Simulation summary

With HISS, we obtain for Cu₄PdPt₅ (P2/m) a Pt₃Cu₂–Pd₃Cu₂ mixing energy (R-3m endmembers as reference) of -17.77 meV/atom.